Calculated properties

Li<sub>2</sub>MgBr<sub>4</sub> in Cmmm, no. 65 / RS-DDH / calculated min. direct gap 6.852 eV